DFT results

The reaction O-[C4H12NSi]* + MoCl5 → O-MoCl4* + [C4H12NSi]Cl at a full inhibitor layer of bis(dimethylamino)dimethylsilane (bound by SiMe2(NMe2)2 + H* → SiC4H12N* + C2H7N; 1.7 per nm²), less one molecule per cell, on amorphous HfO2 with 6.7 OH per nm² (1.19 nm² cell) was studied in r²SCAN+rVV10 (remark: one patch of a glass that a learned potential made), where its reacting Si-Cl distance at the transition state equals 2.32 angstrom, its reacting Mo-O distance at the transition state equals 1.86 angstrom, its reacting Si-O distance at the transition state equals 1.90 angstrom and its reacting Mo-Cl distance at the transition state equals 2.53 angstrom.